[r2SCAN] ZnCdSr2O4 in #8: magnetic moment per atom = 0.0 μB/atom
[r2SCAN] hexagonal Laves phase Al2Zr: electrical resistivity at 300 K = 35 micro-ohm cm
[r2SCAN] AlNbZrC in #187: mass density = 5.86 g cm⁻³, formation energy with respect to competing phases = 52 meV/atom, energy of cohesion = 6.50 eV atom⁻¹, density of states at the Fermi level = 0.37 per eV per atom
[r2SCAN] TaBaO2N in #9: formation energy per atom = -2.7 eV atom⁻¹